Computed values

[r2SCAN meta-GGA] F-43m AlP host with germanium incorporated at 3.12% of the phosphorus lattice positions (7.6×10²⁰ cm⁻³), periodic dopant array, charge state q = 0, cell fixed to the undoped r2SCAN lattice, local symmetry -43m, no SOC (remark: not checked against measurements; another form is close in energy, and other methods may prefer it; its carriers are neither clearly free nor bound; the valence band edge is ill-defined): mean energy of the majority-spin Ge p level in the valence band (above the valence band edge) = -0.04 eV, bottom of the majority-spin Ge p level in the valence band (above the valence band edge) = -0.23 eV, top of the majority-spin Ge p level in the valence band (above the valence band edge) = 0.14 eV, filling of the majority-spin Ge p level in the valence band = 100 %, share on Ge of the majority-spin Ge p level in the valence band = 29 %